Calculated properties

| Formula | System | Functional | Remark | Result |
|---|---|---|---|---|
| amorphous HfO2 with 6.7 OH per nm² | reaction [C2H5O]* + Hf(NEtMe)4 → NEtMe* + [C2H5O]Hf(NEtMe)3 (Hf(NEtMe)4 = tetrakis(ethylmethylamido)hafnium) at a full inhibitor layer of ethanol (bound by EtOH + OH* → C2H5O* + H2O; 5.9 per nm²), less one molecule per cell,, 1.19 nm² cell | optB88-vdW//r2SCAN+rVV10 | not checked against measurements; one patch of a glass that a learned potential made | reaction energy to the adsorbed products, relative to the separated reactants -0.84 eV |
| bare W(110) | reaction HfCp(OMe)3 → C8H13HfO3* + H* (by C-H scission; HfCp(OMe)3 = (cyclopentadienyl)trimethoxohafnium) at a full inhibitor layer of butanethiol (bound by BuSH → C4H9S* + ½ H2; 6.1 per nm²), 1.48 nm² cell | r2SCAN+rVV10 | not checked against measurements; from a constrained structure, not a true saddle; the inhibitors move aside, over an unknown barrier | ETS − E(separated reactants) 5.27 eV; activation barrier from the adsorbed state 5.72 eV; ΔETS, inhibited minus uninhibited surface, each at its best site 8.56 eV |